Calculations on Y2Rh5InB2 (P4/mbm) with r2SCAN yield a field gradient Vzz (Y) of 8.17 ×10²¹ V/m², a field gradient's asymmetry (Y) of 0.44, a field gradient Vzz (In) of 9.64 ×10²¹ V/m², a field gradient's asymmetry (In) of 0.00, a quadrupole coupling size (In) of 180 MHz and a highest NQR line (In) of 30.0 MHz.